Calculated properties

DFT-PBEsol gives hexagonal MgSiB4 (P6/mmm, No. 191) (keeping the MgAlB4 lattice) a density of electronic states g(E) within roughly 0.2 eV on either side of the Fermi level of 0.152 states/eV per atom.
DFT (LDA) gives trigonal Cu7Co2 (P-31m, No. 162) (keeping the Co2Pt7 lattice) a density of electronic states g(E) within roughly 0.2 eV on either side of the Fermi level of 0.708 states/eV per atom, a spin polarization ratio near the Fermi energy of -50.86 % and a maximum atom-resolved spin moment of 1.779 μ_B.
v2-sregTM gives tetragonal Rh4Cr3 (I4/mmm, No. 139) ((001)-plane biaxial strain: +3%) a density of electronic states g(E) within roughly 0.2 eV on either side of the Fermi level of 1.186 states/eV per atom.
BLYP predicts that tetragonal Pd2Ir2SbAs (P4mm, No. 99) has a density of electronic states g(E) within roughly 0.2 eV on either side of the Fermi level of 0.144 states/eV per atom.
hybrid DFT (HSE06) predicts that tetragonal Co2IrSc (P4/mmm, No. 123) (remark: doubtful: a missing or small moment may come from starting with too little spin, or none) has a density of electronic states g(E) within roughly 0.2 eV on either side of the Fermi level of 0.727 states/eV per atom and a ⟨vF⟩ of 4.622 10⁵ m/s.
PBEsol+U+D3(BJ) gives tetragonal UNCl (uranium nitride chloride) (P4/nmm, No. 129) (remark: doubtful: it relaxed to a cell whose proportions differ from the given one's by over 8%) a density of electronic states g(E) within roughly 0.2 eV on either side of the Fermi level of 0.339 states/eV per atom, a spin polarization ratio near the Fermi energy of 100 % and a maximum atom-resolved spin moment of 1.766 μ_B.
DFT-PBEsol predicts that 3C-metallic silver ((111) biaxial strain, ε∥ = +1.5%, ε⊥ = 0) has a density of electronic states g(E) within roughly 0.2 eV on either side of the Fermi level of 0.268 states/eV per atom, a ⟨vF⟩ of 14.07 10⁵ m/s, a strain energy of 5.835 meV per atom and a direction-averaged in-plane stress σip (positive for tension) of 3.662 GPa.
DFT (r2SCAN) gives cubic Ti3Te (Pm-3n, No. 223) a density of electronic states g(E) within roughly 0.2 eV on either side of the Fermi level of 1.438 states/eV per atom.
DFT-PBEsol predicts that tetragonal AgRu4Nb3 (I4/mmm, No. 139) has a density of electronic states g(E) within roughly 0.2 eV on either side of the Fermi level of 0.379 states/eV per atom, a Hill shear modulus of 94.69 GPa, an aggregate Young's modulus Y (VRH) of 251.7 GPa, a single-crystal elastic constant C11 of 392.5 GPa, a single-crystal elastic constant C12 of 159.6 GPa and a single-crystal elastic constant C13 of 192.3 GPa.
N12 predicts that monoclinic Cu3Ir (C2/m, No. 12) ((001) biaxial strain, ε∥ = +2%, ε⊥ = 0) has a density of electronic states g(E) within roughly 0.2 eV on either side of the Fermi level of 0.708 states/eV per atom and a ⟨vF⟩ of 3.640 10⁵ m/s.
SOGGA gives orthorhombic CoNi4La (Cmmm, No. 65) a density of electronic states g(E) within roughly 0.2 eV on either side of the Fermi level of 1.180 states/eV per atom, a spin polarization ratio near the Fermi energy of -61.29 % and a maximum atom-resolved spin moment of 1.364 μ_B.
hybrid DFT (HSE06) predicts that orthorhombic BiWTi2Zr4 (Amm2, No. 38) has a density of electronic states g(E) within roughly 0.2 eV on either side of the Fermi level of 0.493 states/eV per atom.
OFR2 gives orthorhombic SnInAu2 (Pmmn, No. 59) (starting from the Pmmn structure) a density of electronic states g(E) within roughly 0.2 eV on either side of the Fermi level of 0.318 states/eV per atom.
hybrid DFT (HSE06) gives monoclinic Sn4GeSiC2 (Pm, No. 6) (at 8 GPa) a density of electronic states g(E) within roughly 0.2 eV on either side of the Fermi level of 0.150 states/eV per atom.
r2SCAN+rVV10 gives monoclinic W2Ta5 (C2/m, No. 12) a density of electronic states g(E) within roughly 0.2 eV on either side of the Fermi level of 0.871 states/eV per atom.
DFT (r2SCAN) gives cubic Ba4AsS3 (Pm-3m, No. 221) ((111) biaxial strain, ε∥ = +3.6%, ε⊥ = 0) a density of electronic states g(E) within roughly 0.2 eV on either side of the Fermi level of 0.597 states/eV per atom and a direction-averaged in-plane stress σip (positive for tension) of 2.877 GPa.